Calculated properties

With r2SCAN meta-GGA, we obtain for molybdenum at the coincidence-lattice interface between Ru(0001) and the Si-terminated (111) face of cubic 3C-SiC (solute coverage 1 atom per 0.76 nm², 4:3 coincidence cell, 30° rotation, SiC strained 1.4% and 1.4%) (remark: this method missed its lab check; an idealized interface, with no sites tried inside the SiC; includes a transfer of charge that parted faces wouldn't have) a change in Griffith work of interfacial separation per solute atom (Rice-Wang, negative if embrittling), solute on the SiC fracture surface of 1.91 eV and a solute-induced change in the work of separation per unit area, with the solute left on the SiC fracture surface of 0.40 J/m^2.
Calculations on interstitial C at the coincidence interface of B20 CoSi(001) with bcc Ta(110) (1 solute per 1.15 nm², 6:15 surface unit cell match, twist angle 1°, Ta strain 2.7% and -3.2%) with r2SCAN meta-GGA (remark: this method missed its lab check; an idealized interface, with no sites tried inside the Ta; the host has moments that may be an artifact; the interface was relaxed in a higher electronic state; the conductor would break within itself first) yield a change in ideal work of separation per segregant atom, Rice-Wang thermodynamic model, segregant on the Ta fracture surface (negative if embrittling) of -0.79 eV and a W_sep(segregated) − W_sep(clean), solute on the Ta free surface of -0.11 J/m^2.
With GGA-PBEsol, we obtain for Ta at the coincidence interface of Ru(0001) with Ta-terminated WC-type TaN(0001) (solute coverage 1 atom per 1.01 nm², 16:13 coincidence cell, 13.9° rotation, TaN strained 2.2% and 2.2%) (remark: the same calculation in r2SCAN missed its lab check; an idealized interface, with no sites tried inside the TaN; the conductor would break within itself first) a change in ideal work of separation per segregant atom, Rice-Wang thermodynamic model, segregant on the Ru fracture surface (negative if embrittling) of -0.27 eV.
Calculations on Si-doped Σ3 (112)[1-10] symmetric tilt grain boundary of fcc Rh (area per solute atom of 0.71 nm²) with RPBE (remark: only its sign in r2SCAN was checked against measurements) yield a Rice-Wang change in cleavage work per impurity atom (negative when embrittling), impurity left in place on cleavage of -0.27 eV.
Calculations on Mn-segregated Mo(001)/TiN(001) coincidence interface (solute coverage 1 atom per 0.79 nm², 8:9 coincidence cell, 45° rotation, TiN strained -0.7% and -0.7%) with r2SCAN meta-GGA (remark: this method missed its lab check; an idealized interface, with no sites tried inside the TiN) yield a change in ideal work of separation per segregant atom, Rice-Wang thermodynamic model, segregant on the Mo fracture surface (negative if embrittling) of -0.03 eV and a W_sep(segregated) − W_sep(clean), solute on the Mo free surface of -0.01 J/m^2.
Calculations on nitrogen interstitial impurity at the Σ3 (112)[1-10] symmetric tilt grain boundary of CsCl-type IrAl (area per solute atom of 0.88 nm²) with RPBE (remark: not checked against measurements) yield a change in Griffith work of interfacial separation per solute atom (Rice-Wang, negative if embrittling), solute at the energetically preferred site on either fracture surface of -1.14 eV.
With RPBE, we obtain for O at the coincidence-site-lattice interface Ru(0001)/β-Si3N4(0001) (solute coverage 1 atom per 1.58 nm², 25:3 coincidence cell, 30° rotation, Si3N4 strained 2.6% and 2.6%) (remark: the same calculation in r2SCAN missed its lab check; an idealized interface, with no sites tried inside the Si3N4; includes a transfer of charge that parted faces wouldn't have) a change in Griffith work of interfacial separation per solute atom (Rice-Wang, negative if embrittling), solute on the Si3N4 fracture surface of 1.02 eV.
Calculations on Ni segregant at the Ti-terminated Cu(111)/TiN(111) coincidence interface (solute coverage 1 atom per 0.66 nm², 4:3 coincidence cell, 30° rotation, TiN strained -2.4% and -2.4%) with RPBE (remark: the same calculation in r2SCAN missed its lab check; an idealized interface, with no sites tried inside the TiN; the conductor would break within itself first) yield a change in Griffith work of interfacial separation per solute atom (Rice-Wang, negative if embrittling), solute on the TiN fracture surface of 0.18 eV.
With GGA-PBEsol, we obtain for the F interstitial at the coincidence-lattice interface between tetragonal WSi2(110) and Si-terminated 3C-SiC(111) (solute coverage 1 atom per 0.71 nm², 4:9 coincidence cell, 0.2° rotation, SiC strained -1.7% and -2.5%) (remark: the same calculation in r2SCAN missed its lab check; an idealized interface, with no sites tried inside the SiC; includes a transfer of charge that parted faces wouldn't have) a change in Griffith work of interfacial separation per solute atom (Rice-Wang, negative if embrittling), solute on the SiC fracture surface of -3.79 eV.
Calculations on Zr at the Σ5 (310)[001] symmetric tilt grain boundary in bcc Mo (one solute atom per 0.78 nm²) with RPBE (remark: only its sign in r2SCAN was checked against measurements) yield a change in Griffith work of interfacial separation per solute atom (Rice-Wang, negative if embrittling), solute at the energetically preferred site on either fracture surface of -0.73 eV.
With GGA-PBEsol, we obtain for Ni at the coincidence interface of Rh(111) with β-Si3N4(0001) (one solute atom per 1.56 nm², matched at 25:3 surface cells, rotated by 30°, Si3N4 strained by 2% and 2%) (remark: the same calculation in r2SCAN missed its lab check; an idealized interface, with no sites tried inside the Si3N4; includes a transfer of charge that parted faces wouldn't have) a change in Griffith work of interfacial separation per solute atom (Rice-Wang, negative if embrittling), solute on the Si3N4 fracture surface of 0.81 eV.
With GGA-PBEsol, we obtain for P segregated at the Σ9 (221)[1-10] symmetric tilt grain boundary in fcc Ir (area per solute atom of 0.89 nm²) (remark: only its sign in r2SCAN was checked against measurements) a change in Griffith work of interfacial separation per solute atom (Rice-Wang, negative if embrittling), solute at the energetically preferred site on either fracture surface of -1.39 eV.
Calculations on F segregant at the N-terminated Rh(111)/TiN(111) coincidence interface (solute coverage 1 atom per 1.00 nm², 16:13 coincidence cell, 13.9° rotation, TiN strained -0.4% and -0.4%) with RPBE (remark: the same calculation in r2SCAN missed its lab check; an idealized interface, with no sites tried inside the TiN; a lower, rearranged form isn't counted) yield a change in Griffith work of interfacial separation per solute atom (Rice-Wang, negative if embrittling), solute on the TiN fracture surface of -3.40 eV.
With r2SCAN meta-GGA, we obtain for carbon interstitial at the Σ5 (310)[001] symmetric tilt GB in NiAl (CsCl structure type) (area per solute atom of 0.78 nm²) (remark: not checked against measurements; the host has moments that may be an artifact) a Rice-Wang change in cleavage work per impurity atom (negative when embrittling), impurity left in place on cleavage of -0.07 eV, a change in work of separation per unit area (solute left in its as-cleaved position) of -0.01 J/m^2 and an E_seg^FS of an interstitial solute from bulk NiAl, solute kept at its as-cleaved position (negative = bound) of -2.07 eV.
Calculations on O at the (11-21)[1-100] symmetric tilt grain boundary in hcp Ru (one solute atom per 0.84 nm²) with RPBE (remark: only its sign in r2SCAN was checked against measurements) yield a Rice-Wang change in cleavage work per impurity atom (negative when embrittling), impurity left in place on cleavage of -3.67 eV.
Calculations on P in place of Ni at the NiAl(110) / 3C-SiC(111) (Si-terminated) coincidence interface (solute coverage 1 atom per 1.16 nm², 10:14 coincidence cell, 10.9° rotation, SiC strained 1.4% and -0.6%) with RPBE (remark: the same calculation in r2SCAN missed its lab check; an idealized interface, with no sites tried inside the SiC; includes a transfer of charge that parted faces wouldn't have) yield a change in Griffith work of interfacial separation per solute atom (Rice-Wang, negative if embrittling), solute on the SiC fracture surface of -1.71 eV.